Calculated properties

When the (001) surface plane of orthorhombic Y3Pd2Si3 (space group Cmcm) is calculated with DFT-r2SCAN, the surface energy γ is 1.29 J/m2. When the (10-2) surface plane of monoclinic Pr2Cu7Al3 (space group P2/m) is calculated with DFT-r2SCAN, the surface energy γ is 1.48 J/m2. When the (201) surface plane of orthorhombic Cs2Te3 (space group Cmc21) is calculated with r2SCAN+rVV10, the surface energy γ is 0.30 J/m2. When the (001) surface of GeSi3O8 (space group Immm) is calculated with DFT-r2SCAN, the surface energy γ is 1.31 J/m2. When the (001) surface plane of tetragonal CeRhAl4Si2 (space group P4/mmm) is calculated with DFT-r2SCAN, the surface energy γ is 1.08 J/m2. We ran DFT-r2SCAN on the (001) surface of Zn2Ge2AsP3 (space group C2) and found that its surface energy γ is 0.86 J/m2. We ran DFT-r2SCAN on the (110) surface plane of T2-phase Ta5GeB2 and found that its surface energy γ is 3.14 J/m2. When the (11-20) surface plane of hexagonal Mo9Se11 (space group P63/m) is calculated with DFT-r2SCAN, the surface energy γ is 0.31 J/m2.